With DFT (PBEsol), we obtain for Pb₂HfSnO₆ (P4/mmm) a volume per atom of 14 Å³/atom.
With PW91, we obtain for Sc₂InN₃ (P-3m1) a C33 of 357.8 GPa, a C44 of 89.50 GPa, a Poisson's ratio (Voigt–Reuss–Hill average) of 0.243, a longitudinal wave velocity of the polycrystalline aggregate of 7.667 km/s, a shear sound speed (polycrystalline) of 4.468 km/s and an elastic-constant Debye temperature TD of 643.0 K.
With SCAN, we obtain for VMoC2 (R-3m) (at 9 GPa) a density of states N(E) averaged over approximately EF ± 0.2 eV of 0.537 states/eV per atom and an average band velocity magnitude at EF of 5.319 10⁵ m/s.
Calculations on a 2D slab of CoTiO₂Br₂ with RPBE yield a highest spin moment of any atom of 2.430 Bohr magnetons.